Calculated properties

According to r2SCAN+U+rVV10, FeO6Sb2Sc in R3, rhombohedral has a volume of 15.5 Å³/atom.